{"compound": "epsilon-TiO", "method": "r2SCAN+rVV10, from the Fermi surface", "⟨ω_p⟩ [eV]": 1.93}